Computed values

InGaAsSb (R3m), Sn substituting for As, 25% Sn by r2SCAN+D3(BJ) → computed energy separation between the highest filled and lowest empty states 0.000 eV
Sn3Ge2Si(11-20) (#156), 4.3-Å-thick slab passivated with hydrogen by SevenNet-l3i5 (machine-learned potential) → surface energy γ relative to the bulk crystal and gas-phase H2 0.506 J/m2
K4BePAs(11-20) (#160), 5.7 Å slab by DFT-PBE → mean distance to the closest neighbouring atom 2.629 angstrom, film thickness measured between the outermost atomic centers 3.614 angstrom, shortest nearest-neighbor distance 1.983 angstrom
NiCuIn (P3m1), (11-20) surface, 6.5 Å film by DFT-PBE → work function φ 4.46 eV
CsKTl2O2 (#2) by MACE-MPA-0 (machine-learned potential) → incompressibility 18 GPa
Sc5GaN6(100) (#12), 20.3 Å slab by vdW-DF2 (remark: doubtful: it includes the strain energy of another functional's geometry) → surface energy 1.10 J/m2
SnGe7Se5TeS2 (#6) by HSE06@PBE → computed bandgap 1.12 eV
InGaN2 (#160), Cd_In, dopant: Cd, 14.3% by DFT-PBEsol → unit-cell parameter a 3.339 angstrom, unit-cell parameter c 16.68 angstrom, average of the 4 shortest interatomic distances from the doping site 2.187 angstrom, volume change per atom 0.127 %
GeSSe, sheet by DFT (LDA) (remark: doubtful) → work function φ 6.09 eV
AcN (#186), Ge_N, 1 out of 24 by DFT-r2SCAN → substitution energy E_sub 2.83 eV
InBP2 (#160) by r2SCAN+D3(BJ) → electronic DOS in a window of about ±0.4 eV centered on the Fermi energy 0.065 states/eV per atom
half-Heusler ZrPdSn by MACE-MPA-0+D3(BJ) (machine-learned potential) → E_form -0.78 eV/atom
WMoS2Se2 (#8), nanosheet, 1-layer by r2SCAN+D3(BJ) → average electron effective mass 0.42 m₀
Zr3WRu2Si3(010) (#38), 11.8 Å slab by DFT-r2SCAN (remark: doubtful: it includes the strain energy of another functional's geometry) → surface energy 2.62 J/m2
Mo4S7Se (#156), Br_S (site 5 of 7), dopant: Br, 3.57% by DFT (LDA) (remark: doubtful) → total spin moment per cell 0.005 μ_B, maximum atom-resolved spin moment 0.002 μ_B
CdHgAsI(11-20) (#160), 9.2 Å slab by DFT-PBE → surface energy 0.11 J/m2
AgCuZn3(11-20) (#156), 6.4 Å slab by DFT-PBE → work function φ 4.23 eV
HfTa2Si6(001) (#21), 6.6 Å slab by DFT-r2SCAN → surface energy 2.49 J/m2
AuAlSe2 (Pmn21), sheet, 4 layers by PBE+D3 → IP 4.75 eV
CuAlTe2 (I-42d) by PET-OMat-S+D3(BJ) (machine-learned potential) → E_form -0.25 eV/atom
CrSBr (#59) by DFT (LDA) → E_form -0.91 eV/atom
InAl3O6 (#146) by MACE-MPA-0 (machine-learned potential) → incompressibility 202 GPa
PtNiS2 (#160), nanosheet, 1-layer by rev-vdW-DF2 (remark: doubtful) → work function φ 5.41 eV
α-MoGe2, Si_Ge (10-fold site), dopant: Si, 12.5% by DFT (LDA) → electronic DOS in a window of about ±0.4 eV centered on the Fermi energy 0.137 states/eV per atom
Ga2SeS (#187), Cl_S, 1 out of 8 by r2SCAN+rVV10 → unit-cell parameter a 3.678 angstrom, unit-cell parameter c 15.80 angstrom, average of the 3 shortest interatomic distances from the doping site 2.639 angstrom, volume change per atom 0.499 %
CaCo2As2, (101) film, about 7 Å thick (on the ordered crystal's own axes) by DFT (LDA) → electronic DOS in a window of about ±0.2 eV centered on the Fermi energy 0.579 states/eV per atom, maximum atom-resolved spin moment 0.001 μ_B
ZrNb2TaSi8 (#21) by DFT-PBE → unit-cell parameter a 4.882 angstrom, b lattice parameter 8.769 angstrom, unit-cell parameter c 8.502 angstrom
ScInN2(110) (#123), 6.8 Å slab by r2SCAN+rVV10 → surface energy 1.35 J/m2
GaAlN2 (Pmn21), (100) surface, 7.9 Å film by DFT-PBE → CBM depth below vacuum 3.61 eV
NbReSi4 (#12) by PET-OMat-S (machine-learned potential) → Voigt–Reuss–Hill shear modulus 158.6 GPa, Hill Young's modulus EH 377.5 GPa
BiSbI6 (#146), nanosheet, thickness of 2 layers by DFT-HSE06 → computed bandgap 2.84 eV
WMo2(010) (#69), 11.2 Å slab by DFT-PBEsol (remark: doubtful: it includes the strain energy of another functional's geometry) → surface energy 3.25 J/m2